DFT results

formula; space group; method; average distance from the C site to its 6 nearest neighbors [angstrom]
Zr6ScGa2C3; C2/m; r²SCAN; 2.300